compound & symmetry & case & functional & remark & magnetic moment per atom [Bohr magnetons per atom] & observed \\
\hline
EuNiZnAl2 & Fmm2 & - & r2SCAN & - & 1.4 & - \\
tetragonal Br2Cl4MoRb2 & I4/mmm & - & HSE06 & - & 0.2 & - \\
orthorhombic CoNi$_4$Pd & No. 65 & +2.25% (001) biaxial strain, out-of-plane dimension fixed & HSE06 & doubtful: the cell isn't fully relaxed & 1.0 & - \\
Mn3ZnC & Pm-3m & - & HSE06 & - & 2.2 & saturation moment per atom 0.942 μB (cubic perovskite, ferromagnetic cubic phase, extrapolated from 231 K) \\
MnFe2In & Fm-3m & - & v2-sregTM & - & 0.5 & - \\
trigonal BiLaO$_6$Rh & No. 149 & - & optB88-vdW & - & 0.1 & - \\
triclinic AgAlMnTe$_3$ & No. 1 & - & optB86b-vdW & - & 0.0 & - \\
CsOsF6 & R-3m & +2.4% shear strain between [1-100] and [11-20] & r2SCAN & - & 0.4 & - \\
trigonal Co$_4$FeNi & No. 156 & - & PBEsol & - & 1.5 & - \\
tetragonal Fe$_4$PdPt$_3$ & No. 139 & - & PBEsol & - & 1.6 & - \\
rhombohedral Ce$_6$IrO$_{12}$ & No. 148 & - & HSE06 & - & 0.2 & - \\
NiSiO3 & R-3 & -2.25% uniaxial strain along [0001] & SCAN & - & 0.4 & - \\
MoN2F4 & P-1 & +1.6% uniaxial strain along [100], other dimensions held & LDA+SOC & - & 0.3 & - \\
cubic Ba$_2$MnO$_6$Ti & No. 225 & constrained to the Ba$_2$ZrMnO$_6$ lattice & r2SCAN+rVV10 & - & 0.3 & - \\
cubic CoRh$_3$ & No. 221 & - & r2SCAN & - & 1.0 & - \\
Mo4Se7S & Cm & on the lattice of Zr4Se7S & r2SCAN+rVV10 & - & 0.1 & - \\
tetragonal NiPt$_2$W & No. 119 & constrained to the TaPt$_2$Ni lattice & LDA & - & 0.0 & - \\
triclinic F$_6$FeIn & No. 2 & -1.5% axial strain in the [11$\bar{2}$0] direction & PBEsol0 & - & 0.0 & - \\
tetragonal Fe$_2$GdSi$_2$ & No. 139 & constrained to the LaFe$_2$Si$_2$ lattice & PBEsol & - & 1.4 & - \\
tetragonal CoIr$_4$Ni & No. 123 & - & HSE06 & - & 0.4 & - \\
NiGaO3 & P63/mmc & -0.5% biaxial strain in the (11-20) plane & r2SCAN & - & 0.2 & - \\
O6RuScSr2 & Fm-3m, #225 & on the lattice of Ba2ScRuO6 & rMS-RPBEl & - & 0.3 & - \\
orthorhombic AlMg$_2$Ti & No. 22 & - & SCAN & doubtful: the run may have ended in a false, metastable or unconverged electronic or spin state & 0.0 & - \\
orthorhombic CaMg$_2$O$_4$V & No. 65 & - & r2SCAN-L & not the ground state & 0.4 & - \\
tetragonal Br$_2$Cl$_4$Cs$_2$Mn & No. 139 & - & rSCAN & - & 0.3 & - \\
orthorhombic FI$_3$Li$_2$V & No. 71 & - & HSEsol & - & 0.4 & - \\
hexagonal GdIr & No. 194 & - & PBEsol & - & 3.5 & - \\
trigonal MoS$_5$TeV$_2$ & No. 156 & - & r2SCAN+rVV10 & - & 0.2 & - \\
tetragonal FeMgPt$_2$ & No. 123 & -0.5% (001) biaxial strain & rVV10 & - & 0.9 & - \\
tetragonal AgCoRu & No. 107 & - & BEEF-vdW & - & 0.4 & - \\
cubic CrFe$_4$Pt & No. 216 & - & mBEEF & - & 2.6 & - \\
cubic MnO$_4$V$_2$ & No. 227 & constrained to the ZnV$_2$O$_4$ lattice & PBEsol & - & 1.2 & unstrained MnO4V2 (spinel, Fd-3m): saturation moment per atom 0.3 μB \\